## intermetallic Fe15Ni (No. 221)
DFT (r2SCAN) results
field gradient Vzz (Ni): 0.00 ×10²¹ V/m²